DFT (PBEsol) gives HfZrRu2 [Fm-3m] (remark: doubtful: it includes the strain energy of another functional's geometry) an enthalpy of mixing ΔH_mix from the Pm-3m end members ZrRu and HfRu of 0.299 meV atom⁻¹.